DFT results

CdO4Rb2Ti (I-4, tetragonal) by MACE-MPA-0 (machine-learned potential) → lowest ω_opt(Γ) (< 0 if imaginary) 44.62 cm-1
ordered NbV3Si0.5Ge1.5 (C2, monoclinic) by MACE-MPA-0 (machine-learned potential) → lowest ω_opt(Γ) (< 0 if imaginary) 95.77 cm-1
Ag2AlBO4 (I-4) by SevenNet-l3i5 (machine-learned potential) → lowest ω_opt(Γ) (< 0 if imaginary) 75.63 cm-1
HfSnW2 (P21/m, monoclinic) by PET-OMat-S (machine-learned potential) → lowest ω_opt(Γ) (< 0 if imaginary) 43.26 cm-1
ordered Li2ScAlSe1.5S2.5 (P1, triclinic) by PET-MAD-S 1.6+D3(BJ) (machine-learned potential) → lowest ω_opt(Γ) (< 0 if imaginary) 59.76 cm-1
C10H8Br2Fe (P21), at 1 GPa by rVV10 → lowest ω_opt(Γ) (< 0 if imaginary) 35.18 cm-1
La6Se8Y (Fm-3m, cubic) by DFT (PBEsol) → lowest ω_opt(Γ) (< 0 if imaginary) 65.78 cm-1
In3Lu3S4Se2 (P1, triclinic) by PET-OMAD-S (machine-learned potential) → lowest ω_opt(Γ) (< 0 if imaginary) 18.33 cm-1
rock-salt ScN (Fm-3m), -0.5% biaxial strain in the (001) plane by r2SCAN meta-GGA → lowest ω_opt(Γ) (< 0 if imaginary) 293.9 cm-1
Au2BiScSe4 (Amm2, orthorhombic) by PET-OMAD-S (machine-learned potential) → lowest ω_opt(Γ) (< 0 if imaginary) -39.85 cm-1
Pt2NiAgCo8 (P2/m) by EAM (force field) → lowest ω_opt(Γ) (< 0 if imaginary) 62.80 cm-1
CuInSb (F-43m, cubic) by SevenNet-0 (machine-learned potential) → lowest ω_opt(Γ) (< 0 if imaginary) 64.73 cm-1
Co4Cu5Ni (P2/m, monoclinic) by PET-OMat-S (machine-learned potential) → lowest ω_opt(Γ) (< 0 if imaginary) 63.15 cm-1
AuPd5 (C2/m, monoclinic) by PET-OMat-S (machine-learned potential) → lowest ω_opt(Γ) (< 0 if imaginary) 85.54 cm-1
CoMnS3 (P21/m, monoclinic) by PET-OMat-S (machine-learned potential) → lowest ω_opt(Γ) (< 0 if imaginary) 110.0 cm-1
Br2Cl2K2Mg (I4/mmm, tetragonal) by PET-OMat-S (machine-learned potential) → lowest ω_opt(Γ) (< 0 if imaginary) 53.75 cm-1
AgIr3NiRh (Amm2, orthorhombic) by MACE-MPA-0 (machine-learned potential) → lowest ω_opt(Γ) (< 0 if imaginary) -60.29 cm-1
CO2 phase III by r2SCAN+D3(BJ) → lowest ω_opt(Γ) (< 0 if imaginary) 61.16 cm-1
Ca2SbTaO6 (R-3), at 6 GPa by r2SCAN meta-GGA → lowest ω_opt(Γ) (< 0 if imaginary) -122.8 cm-1
As2Cd2Sr (P-3m1, trigonal), [0001] axis strained uniaxially by -0.8% by DFT (PBEsol) → lowest ω_opt(Γ) (< 0 if imaginary) 62.22 cm-1
CaIr2Pb7 (I4/mmm, tetragonal) by DFT (PBEsol) → lowest ω_opt(Γ) (< 0 if imaginary) 29.60 cm-1
Ca2Cl2HgO2 (C2/m, monoclinic) by MACE-MPA-0+D3(BJ) (machine-learned potential) → lowest ω_opt(Γ) (< 0 if imaginary) 57.89 cm-1
BiCoRh2 (I4/mmm, tetragonal) by r2SCAN meta-GGA → lowest ω_opt(Γ) (< 0 if imaginary) 90.53 cm-1
Cd2MgSSe2 (P3m1, trigonal) by PET-OMat-S (machine-learned potential) → lowest ω_opt(Γ) (< 0 if imaginary) 45.06 cm-1